Q: What does a dielectric-dependent hybrid + spin-orbit coupling give for the junction between NaSbO3 and AgTaO3 on SrTiO3(001) (remark: this method failed a lab check: barrier for electrons)?
A: The conduction band offset of AgTaO3 with respect to NaSbO3 is 1.29 eV.

Q: What does HSE06 + spin-orbit coupling give for the junction between In0.375Ga0.625As0.0625Sb0.9375 and In0.4375Al0.5625As0.6875Sb0.3125 on In0.125Al0.875Sb(001)?
A: The conduction band offset of In0.4375Al0.5625As0.6875Sb0.3125 with respect to In0.375Ga0.625As0.0625Sb0.9375 is 0.123 eV, the valence band offset of In0.375Ga0.625As0.0625Sb0.9375 with respect to In0.4375Al0.5625As0.6875Sb0.3125 is 0.429 eV, the calculated energy gap of In0.375Ga0.625As0.0625Sb0.9375 is 0.246 eV and the calculated energy gap of In0.4375Al0.5625As0.6875Sb0.3125 is 0.799 eV.

Q: What does HSE06 + spin-orbit coupling give for the junction between InGaAs (In content 25%) and InAlP (In content 43.75%) on GaAs(001)?
A: The conduction band offset of In0.4375Al0.5625P with respect to In0.25Ga0.75As is 0.322 eV, the valence band offset of In0.25Ga0.75As with respect to In0.4375Al0.5625P is 0.905 eV, the calculated energy gap of In0.25Ga0.75As is 0.950 eV and the calculated energy gap of In0.4375Al0.5625P is 2.18 eV.

Task: estimate the HSE06 + spin-orbit coupling result for the junction between InGaAs (In content 56.25%) and In0.1875Al0.5Ga0.3125P0.1875Sb0.8125 on InAs(001).
Answer: conduction band offset of In0.1875Al0.5Ga0.3125P0.1875Sb0.8125 with respect to In0.5625Ga0.4375As 1.17 eV, valence band offset of In0.5625Ga0.4375As with respect to In0.1875Al0.5Ga0.3125P0.1875Sb0.8125 -0.155 eV, calculated energy gap of In0.5625Ga0.4375As 0.208 eV and calculated energy gap of In0.1875Al0.5Ga0.3125P0.1875Sb0.8125 1.22 eV

Q: What does HSE06 + spin-orbit coupling give for the junction between In0.1875Ga0.8125As0.25Sb0.75 and AlAs on In0.49Ga0.51As(001)?
A: The conduction band offset of AlAs with respect to In0.1875Ga0.8125As0.25Sb0.75 is 0.0220 eV, the valence band offset of In0.1875Ga0.8125As0.25Sb0.75 with respect to AlAs is 1.19 eV, the calculated energy gap of In0.1875Ga0.8125As0.25Sb0.75 is 0.461 eV and the calculated energy gap of AlAs is 1.67 eV.

Q: What does HSE06 + spin-orbit coupling give for the junction between HgMgSe (Hg content 43.75%) and ZnTe on ZnTe(001)?
A: The conduction band offset of ZnTe with respect to Hg0.4375Mg0.5625Se is 1.35 eV, the valence band offset of Hg0.4375Mg0.5625Se with respect to ZnTe is -0.898 eV, the calculated energy gap of Hg0.4375Mg0.5625Se is 1.54 eV and the calculated energy gap of ZnTe is 1.99 eV.

Task: estimate the HSE06 + spin-orbit coupling result for the junction between InGaAs (In content 18.75%) and In0.25Al0.4375Ga0.3125As0.875P0.125 on GaAs(001).
Answer: conduction band offset of In0.25Al0.4375Ga0.3125As0.875P0.125 with respect to In0.1875Ga0.8125As 0.412 eV, valence band offset of In0.1875Ga0.8125As with respect to In0.25Al0.4375Ga0.3125As0.875P0.125 0.281 eV, calculated energy gap of In0.1875Ga0.8125As 1.03 eV and calculated energy gap of In0.25Al0.4375Ga0.3125As0.875P0.125 1.73 eV

Task: estimate the HSE06 + spin-orbit coupling result for the junction between InGaSb (In content 12.5%) and AlAsSb (Sb content 50%) on In0.6875Ga0.3125As(001).
Answer: conduction band offset of AlAs0.5Sb0.5 with respect to In0.125Ga0.875Sb 0.0594 eV, valence band offset of In0.125Ga0.875Sb with respect to AlAs0.5Sb0.5 0.917 eV, calculated energy gap of In0.125Ga0.875Sb 0.549 eV and calculated energy gap of AlAs0.5Sb0.5 1.52 eV

Task: estimate the HSE06 + spin-orbit coupling result for Hg0.6875Cd0.3125Te/Hg0.5625Mg0.4375Te on CdTe(001).
Answer: conduction band offset of Hg0.5625Mg0.4375Te with respect to Hg0.6875Cd0.3125Te 0.546 eV, valence band offset of Hg0.6875Cd0.3125Te with respect to Hg0.5625Mg0.4375Te 0.317 eV, calculated energy gap of Hg0.6875Cd0.3125Te 0.105 eV and calculated energy gap of Hg0.5625Mg0.4375Te 0.968 eV

Q: What does HSE06 + spin-orbit coupling give for the junction between InAs and Al0.6875Ga0.3125As0.125Sb0.875 on InP(001)?
A: The conduction band offset of Al0.6875Ga0.3125As0.125Sb0.875 with respect to InAs is 1.11 eV, the valence band offset of InAs with respect to Al0.6875Ga0.3125As0.125Sb0.875 is -0.360 eV, the calculated energy gap of InAs is 0.319 eV and the calculated energy gap of Al0.6875Ga0.3125As0.125Sb0.875 is 1.07 eV.

Task: estimate the HSE06 + spin-orbit coupling result for the junction between GaAsP (P content 6.25%) and InAlP (In content 25%) on GaAs(001).
Answer: conduction band offset of In0.25Al0.75P with respect to GaAs0.9375P0.0625 -0.109 eV, valence band offset of GaAs0.9375P0.0625 with respect to In0.25Al0.75P 0.804 eV, calculated energy gap of GaAs0.9375P0.0625 1.35 eV and calculated energy gap of In0.25Al0.75P 2.05 eV

Q: What does HSE06 + spin-orbit coupling give for the junction between In0.75Ga0.25As0.8125Sb0.1875 and In0.1875Al0.8125As0.25Sb0.75 on InAs(001)?
A: The conduction band offset of In0.1875Al0.8125As0.25Sb0.75 with respect to In0.75Ga0.25As0.8125Sb0.1875 is 1.26 eV, the valence band offset of In0.75Ga0.25As0.8125Sb0.1875 with respect to In0.1875Al0.8125As0.25Sb0.75 is 0.0412 eV, the calculated energy gap of In0.75Ga0.25As0.8125Sb0.1875 is 0.164 eV and the calculated energy gap of In0.1875Al0.8125As0.25Sb0.75 is 1.46 eV.